| formula | symmetry | case | functional | remark | result | lab value |
|---|---|---|---|---|---|---|
| O2ScSn(11-20) surface | R-3m | 8.0 Å thick film | HSE06 | doubtful | E_vac − EF 3.4 eV | - |
| Cu2Ga2SeTe3 | C2 | neutral selenium vacancy, 32-atom host supercell | HSE06 | - | calculated widest band gap in the vicinity of the Fermi level 0.949 eV; calculated gap between the highest occupied and lowest unoccupied levels 0.949 eV | - |
| AsBa2BiHg(100) surface | Cmc2_1 | 4.8 Å thick film | HSE06 | - | calculated Eg (direct) 1.083 eV | - |
| GeNiTa2(010) surface | P2_1/m | 3.6 Å thick film | PBEsol | - | γ_surf 2.5 J/m² | - |
| MgLa2 | Cmcm | (001) surface, 8.6 Å film | vdW-DF | doubtful: the cells may differ in a second way, such as a distortion that only some of them made, so their differences needn't come from the stated change | E_vac − EF 2.3 eV | - |
| CaIn2Pd4Sn | R-3m | - | r2SCAN+SOC | - | electronic density of states near the Fermi level (within about 0.4 eV) 0.332 states/eV per atom | - |
| Co2GePt2Si | P4mm | - | PBEsol | - | electronic density of states near the Fermi level (within about 0.4 eV) 0.904 states/eV per atom; maximum local spin moment 0.000 μ_B | - |
| Al6TaTi5 | Cmmm | vanadium-for-titanium substitution (next to 8 Al, 1 Ta and 3 Ti), sublattice concentration 1/15 | PBEsol | - | electronic density of states near the Fermi level (within about 0.4 eV) 0.779 states/eV per atom | - |
| Al4Cu4La3 | I-42m | zinc-for-copper substitution, sublattice concentration 1/12 | r2SCAN+rVV10 | - | electronic density of states near the Fermi level (within about 0.4 eV) 0.497 states/eV per atom | - |
| Fe2NiTe2 | - | vanadium-for-iron substitution in a sheet, sublattice concentration 1/8 | PBEsol | - | substitution energy E_sub -0.9 eV | - |
| AlAs2Ga5Sb4 | Cm | neutral gallium-on-arsenic antisite (next to 4 Ga), relative to the pure elements, supercell of 36 atoms | r2SCAN | - | E_f 1.6 eV | - |
| Nb2WMoSi8 | Cmm2 | neutral W-on-Si antisite (next to 1 Mo, 4 Nb and 5 Si), 36-atom cell | PBEsol | - | electronic density of states near the Fermi level (within about 0.4 eV) 0.287 states/eV per atom | - |
| NiAg2Al4 | I4mm | - | EAM (force field) | doubtful: the cell is unstable against strain in DFT | VRH shear modulus G 31.36 GPa; VRH Young's modulus 85.04 GPa; c11 164.5 GPa; c12 68.74 GPa; c13 83.29 GPa; c33 104.0 GPa | - |
| CaFeGe2O6 | C2/c | - | MACE-MPA-0 (machine-learned potential) | without LO-TO splitting | highest-frequency Γ mode without LO–TO splitting 769 cm-1 | - |
| Cd2Zn3S3Se2 | Cm | neutral Cd vacancy (next to 1 S and 3 Se), 30-atom cell, from the pure elements | PET-OMat-S (machine-learned potential) | - | E_f 2.5 eV | - |
| AlPSZn(11-20) surface | R3m | 9.6 Å thick film | LDA | - | valence band maximum below the vacuum level 6.0 eV | - |
| chalcopyrite MgSiP2 | I-42d | W substituting for Si, 1 in 10 | HSE06 | - | lattice parameter along the a axis 5.698 Å; length of lattice vector c 10.32 Å; average distance from the dopant site to its 4 nearest neighbors 2.308 Å; volume change per atom 1.098 % | - |
| GaNiTa | P-6m2 | - | PBEsol+DMFT | - | largest long-lived d-shell local moment in the paramagnetic state 0.109 μ_B; largest equal-time local magnetic moment of any d shell 1.044 μ_B; quasiparticle mass renormalisation 1.194 | - |
| GaNi2P | - | film with its surfaces parallel to the (010) planes, around 8 Å in thickness, indices relative to the ordered structure's axes, outermost P exchanged for Sb | OFR2 | - | electronic density of states near the Fermi level (within about 0.2 eV) 0.436 states/eV per atom | - |
| AlIn4P4Sb | Cm | - | r2SCAN | - | lattice parameter along the a axis 7.274 Å; b lattice parameter 4.199 Å; length of lattice vector c 17.43 Å | - |
| FePt3 | P4/mmm | magnesium-for-platinum substitution (site 2 of 2), sublattice concentration 1/24 | r2SCAN | - | substitution energy E_sub -1.0 eV | - |
| tetragonal magnesium fluoride(110) surface | - | 13.1 Å thick film | HSE12 | - | calculated Eg (direct) 8.854 eV | bulk MgF2 (P42/mnm): band gap = 12.0 eV |
| Ga3InP2Sb2 | C2 | - | r2SCAN | - | reciprocal of the direction-averaged inverse hole effective mass 0.132 m_0; VRH shear modulus G 39.47 GPa; VRH Young's modulus 98.35 GPa; νH 0.246; empirically predicted hardness HV 5.960 GPa; polycrystalline longitudinal elastic wave velocity vl 4.781 km s⁻¹ | - |
| ordered In0.5Ga0.5Sb | R3m | neutral gallium-on-indium antisite (site 2 of 2), relative to the pure elements, supercell of 32 atoms | HSE06 | doubtful: it includes the strain energy of another functional's geometry | E_f -0.1 eV | - |